Computed values

DFT-HSE06 predicts that the (11-20) surface plane of Al2CTe (R3m, no. 160) (5.4 Å film) (remark: doubtful: the step to a band edge, which was taken from another method's bands, may not hold here) has an electron affinity of 4.0 eV.
DFT-PBEsol gives Se substituting for F in Ta2F (Fmmm) (1 in 12) a substitution energy E_sub of 2.4 eV.